First-principles data

- monoclinic Na3TiCo2O6 in C2/m: GGA-PBEsol (remark: doubtful: the cell and its end members may not have kept one structure) mixing energy relative to NaCoO2 and NaTiO2 in the R-3m structure 5.098 meV atom⁻¹